Within r2SCAN+rVV10, a free-standing (111) slab of cubic (Fm-3m) HfO2 with 5 cation layers (with 4 H2O taken up on each face per 44 Å² cell) (remark: not checked against measurements; the film left that phase as it relaxed, and what it became depends on the search; some molecules are loosely bound and turn easily; sensitive to the arrangement of H; the k-mesh can miss a band edge) is found to have an ionisation energy (face with the higher vacuum level) of 5.46 eV and an ionisation energy (face with the lower vacuum level) of 5.39 eV.

an antipolar o-ZrO2 (100) film (Pbca, freestanding, 6 cation layers thick) (indexed on a 10.1 × 5.3 × 5.1 Å cell, with 2 × (O added as a peroxide) on each face per 27 Å² cell) was studied in HSE06 on r2SCAN+rVV10 geometries (remark: this method missed its lab check; the k-mesh can miss a band edge), where its ionisation energy (from the bulk band edge, mean of both faces) equals 10.36 eV.